Calculated properties

Formula, Space group, Theory, Remark, Result
KPd2Pb2, C2/m, r²SCAN, -, mean imaginary relative permittivity ε″ due to interband transitions in the 800–2500 nm range 23.5; mean absorption cross section per unit volume of a small sphere in water at wavelengths from 700 to 1350 nm 6.2 μm² per μm³; mean absorption cross section per unit volume of a small sphere in water at wavelengths from 400 to 700 nm 23.1 μm² per μm³
Ca3SnTe4, R-3m, r²SCAN, -, volumetric mass density 4.76 g cm⁻³; decomposition energy (negative if stable) 25 meV per atom; energy of cohesion 3.81 eV atom⁻¹
cuspidine-type La4Ga2O9, -, HSE06, -, net magnetic moment μ 0.00 μB/atom
CdGaPS, R3m, HSE06, -, "calculated smallest direct band-gap energy Eg,dir 2.13 eV"
CsK2SnTe3, P21/c, HSE06, -, calculated band gap 1.85 eV
Si2BP, I-42d, HSE06, -, "calculated smallest direct band-gap energy Eg,dir 0.95 eV"
CuIn2AsS2, I-4m2, r2SCAN+rVV10, without scattering by electrons, "r2SCAN phonon thermal conductivity in the a direction at 300 K from Boltzmann transport theory 7.34 W/mK; lattice thermal cond. κ_latt ∥ b (T = 300 K, r2SCAN, Boltzmann eq.) 7.34 W/mK; lattice thermal conductivity κL in the c direction at 300 K from the phonon BTE with the r2SCAN functional 4.61 W/mK; direction-averaged phonon thermal conductivity of the isotopically pure crystal at 300 K from the Boltzmann transport equation with r2SCAN 6.44 W/mK; κL along the highest-κ direction at 300 K (r2SCAN, BTE) 7.34 W/mK"
Li2MgTiO4, P2/m, r2SCAN+rVV10, -, calculated band gap 2.83 eV